formula	symmetry	system	theory	lowest zone-centre optic mode frequency (negative when imaginary) [cm-1]
tetragonal CoCu2Al3	No. 123	-	PET-OMat-S (machine-learned potential)	118.2
tetragonal MnGe2	No. 140	-	DFT (PBE)	123.0
OsSb2	Pnnm	-	DFT (PBEsol)	92.90
cassiterite (stannic oxide)	-	+2% biaxial strain in the (110) plane, other dimensions held	AM05	130.5
TiWSi4	Amm2	-	SevenNet-0 (machine-learned potential)	112.7
wurtzite mercuric sulfide	-	-	CHGNet 0.3.0 (machine-learned potential)	40.82
L12 Ni3Ge	-	at 2 GPa	PET-OMAD-S (machine-learned potential)	176.5
orthorhombic WRe3B8	No. 44	-	PET-OMAD-S (machine-learned potential)	144.3